Calculated properties

Compound & System & Method & Result \\
\hline
gas-phase reaction MoOF4 + SiCl(OSiH3)3 → MoOClF3 + SiF(OSiH3)3 & second reactant: a molecular model of a chloride; surface modeled: silica & ωB97X-D3(BJ) & R_Mo–F (reacting bond in reactant 1) 1.84 Å; Mayer bond index for the Mo-F bond that reacts in the first reactant 0.90; atomic charge of Mo in the first reactant from Hirshfeld population analysis 1.13 e; reacting Si-Cl bond distance in reactant 2 2.06 Å; Si–Cl Mayer bond order in the second reactant (reacting bond) 1.12; second reactant's Hirshfeld charge on the reaction-site silicon atom 0.57 e \\
gas-phase reaction MoO2Br2 + SiF(OSiH3)3 → MoO2BrF + SiBr(OSiH3)3 & second reactant: a molecular model of a fluoride; surface modeled: silica & ωB97X-D3(BJ) & new Mo–F bond length in the first product 1.84 Å; MBO of the newly formed Mo–F bond in product 1 0.82; Mo Hirshfeld charge (first product) 0.96 e; length of the newly formed Si–Br bond in the second product 2.22 Å; Mayer bond order of the new Si-Br bond in the second product 1.08; q(Si) (Hirshfeld, reaction site, second product) 0.55 e \\
metathesis reaction MoO2F2 + AlH(CH3)2 → MoH(O)2F + Al(CH3)2F in the gas phase & - & ωB97X-D3(BJ) & R_Mo–F (reacting bond in reactant 1) 1.84 Å; Mayer bond index for the Mo-F bond that reacts in the first reactant 0.82; atomic charge of Mo in the first reactant from Hirshfeld population analysis 1.10 e; reacting Al-H bond distance in reactant 2 1.59 Å; Al–H Mayer bond order in the second reactant (reacting bond) 0.94; Hirshfeld charge on Al in the second reactant 0.55 e \\
post-reactive complex for MoO2F2 + Zn(C2H5)2 → MoO2(C2H5)F + Zn(C2H5)F (ligand exchange, gas phase) & singlet & ωB97X-D3(BJ) & scissile Mo–F bond distance 2.21 Å; Mo-F MBO (bond broken on reaction) 0.31; scissile Zn–C bond distance 3.87 Å; Zn-C MBO (bond broken on reaction) 0.00; separation of the molybdenum and carbon atoms between which the reaction forms a bond 2.10 Å; Mayer bond order of the Mo–C bond formed in the reaction 1.09 \\
gaseous MoFCl3⁺ & doublet, cation of: trichlorofluoromolybdenum & ωB97X-D3(BJ) & r(Mo-F) 1.779 Å; distance from central Mo to ligand Cl 2.152 Å; smallest Cl–Mo–Cl bond angle 106 deg; widest angle at molybdenum between two Mo–Cl bonds 108 deg; smallest Cl–Mo–F valence angle 107 deg; ∠(Cl–Mo–F)_max 121 deg \\
product complex of the gas-phase ligand exchange MoOF4 + SiH3N(CH3)2 → MoO(N(CH3)2)F3 + SiH3F & singlet & ωB97X-D3(BJ) & scissile Mo–F bond distance 2.57 Å; Mo-F MBO (bond broken on reaction) 0.14; scissile Si–N bond distance 4.55 Å; Si-N MBO (bond broken on reaction) 0.00; separation of the molybdenum and nitrogen atoms between which the reaction forms a bond 1.90 Å; Mayer bond order of the Mo–N bond formed in the reaction 1.18 \\
the transition state of the gas-phase ligand exchange MoF5 + SiH2Cl2 → MoClF4 + SiH2ClF & doublet path & ωB97X-D3(BJ) & breaking molybdenum–fluorine bond distance 2.09 Å; Mayer bond order of the scissile molybdenum–fluorine bond 0.35; breaking silicon–chlorine bond distance 2.43 Å; Mayer bond order of the scissile silicon–chlorine bond 0.54; r_Mo–Cl (forming bond) 2.41 Å; forming-bond Mo-Cl Mayer BO 0.73 \\
the reactant complex of the gas-phase protolysis MoF6 + HN(CH3)2 → Mo(N(CH3)2)F5 + HF & singlet & ωB97X-D3(BJ) & scissile Mo–F bond distance 1.87 Å; Mo-F MBO (bond broken on reaction) 0.92; scissile H–N bond distance 1.02 Å; H-N MBO (bond broken on reaction) 0.94; separation of the molybdenum and nitrogen atoms between which the reaction forms a bond 2.31 Å; Mayer bond order of the Mo–N bond formed in the reaction 0.57 \\
gas-phase reaction MoOF4 + Si(NH2)4 → MoO(NHSi(NH2)3)F3 + HF & second reactant: a molecular model of an amino group; surface modeled: silicon nitride & ωB97X-D3(BJ) & R_Mo–F (reacting bond in reactant 1) 1.84 Å; Mayer bond index for the Mo-F bond that reacts in the first reactant 0.90; atomic charge of Mo in the first reactant from Hirshfeld population analysis 1.13 e; reacting H-N bond distance in reactant 2 1.01 Å; H–N Mayer bond order in the second reactant (reacting bond) 0.95 \\
vapor-phase abstraction reaction of MoO2F2 with hydrogen atoms producing MoO2F and HF & - & ωB97X-D3(BJ) & R_Mo–F (reacting bond in reactant 1) 1.84 Å; Mayer bond index for the Mo-F bond that reacts in the first reactant 0.82; atomic charge of Mo in the first reactant from Hirshfeld population analysis 1.10 e \\
metathesis reaction MoO2F2 + AlH3 → MoH(O)2F + AlH2F in the gas phase & - & ωB97X-D3(BJ) & R_Mo–F (reacting bond in reactant 1) 1.84 Å; Mayer bond index for the Mo-F bond that reacts in the first reactant 0.82; atomic charge of Mo in the first reactant from Hirshfeld population analysis 1.10 e; reacting Al-H bond distance in reactant 2 1.59 Å; Al–H Mayer bond order in the second reactant (reacting bond) 0.95; Hirshfeld charge on Al in the second reactant 0.49 e \\
TS for the gas-phase reaction of MoOF4 with cyclo[OSiH2OSiH2] to give MoO(OSiH2OSiH2F)F3 & singlet path; second reactant: a molecular model of a siloxane ring of two Si; surface modeled: silica & ωB97X-D3(BJ) & breaking molybdenum–fluorine bond distance 2.09 Å; Mayer bond order of the scissile molybdenum–fluorine bond 0.38; breaking silicon–oxygen bond distance 1.94 Å; Mayer bond order of the scissile silicon–oxygen bond 0.54; r_Mo–O (forming bond) 2.08 Å; forming-bond Mo-O Mayer BO 0.42 \\